Simulation summary

[PBEsol ΔSCF on HSE06 geometries] SiO2/Si(001) stack stretched biaxially by 1.5%, Si atom (bonded to 3 Si at 2.36 to 2.49 Å; 2.1 Å from the defect's centre; 8.6 Å into the Si from the interface) at a Si vacancy (charge 0; 7.6 Å into the Si from the interface) in a stack (remark: atoms' shifts narrowly missed their lab check; one small model of the interface; the frozen core made Si's shifts 12% too large in test molecules): EB(Si 2p, with defect) − EB(Si 2p, same atom without defect) = -0.04 eV, initial-state Si 2p binding energy shift relative to the same atom in the defect-free structure = 0.43 eV, final-state contribution to the Si 2p core-level shift relative to the same atom without the defect = -0.47 eV
[r2SCAN ΔSCF on HSE06 geometries] SiO2/4H-SiC stack with (0001) and (000-1) interfaces, Si atom (bonded to 2 O at 1.59 to 1.92 Å and 2 C at 1.86 to 1.87 Å; 1.9 Å from the defect's centre; 0.6 Å into the 4H-SiC from the interface at the Si face (0001) of 4H-SiC) at a C vacancy (charge +2; 1.3 Å into the 4H-SiC from the interface at the Si face (0001) of 4H-SiC) in a stack (remark: atoms' shifts narrowly missed their lab check; one small model of the interface; atoms move off their sites; the frozen core made Si's shifts 12% too large in test molecules): EB(Si 2p, with defect) − EB(Si 2p, same atom without defect) = 2.01 eV
[r2SCAN ΔSCF on HSE06 geometries] SiO2/Si0.75Ge0.25(110) stack with the Si0.75Ge0.25 coherently strained to silicon, Si atom (bonded to 1 O at 1.87 Å and 3 Si at 2.34 to 2.38 Å; 2.5 Å from the defect's centre; 0.8 Å into the Si0.75Ge0.25 from the interface) at interstitial H (charge +1; 1.2 Å into the amorphous SiO2 from the interface) in a stack (remark: atoms' shifts narrowly missed their lab check; one small model of the interface; the frozen core made Si's shifts 12% too large in test molecules): shift in the silicon 2p core-electron binding energy from its mean inside the pristine Si0.75Ge0.25 = 1.55 eV
[PBEsol ΔSCF on HSE06 geometries] Si3N4/Al0.25Ga0.75N system (polar Al0.25Ga0.75N orientations), Si atom (bonded to 1 H at 1.42 Å and 3 N at 1.75 to 1.78 Å; bonded to the added H; 5.7 Å into the amorphous Si3N4 from the interface at the metal face (0001) of Al0.25Ga0.75N) at interstitial H (charge -1; 5.4 Å into the amorphous Si3N4 from the interface at the N face (000-1) of Al0.25Ga0.75N) in a stack (remark: atoms' shifts narrowly missed their lab check; one small model of the interface; includes a wider rearrangement of the stack; the frozen core made Si's shifts 12% too large in test molecules): Si 2p BE shift (reference: mean peak position inside the amorphous Si3N4, defect absent) = -1.01 eV, initial-state (IS) core-level shift ΔEIS of Si 2p, with the mean binding energy inside the defect-free amorphous Si3N4 taken as zero = -0.99 eV, Si 2p binding energy shift arising from final-state effects, relative to the average line inside the amorphous Si3N4 in the absence of the defect = -0.02 eV